r2SCAN run on SnSi2Ge3 in I-4m2, (100) face, 6.1 Å thick hydrogen-passivated film finished: ionization potential = 4.59 eV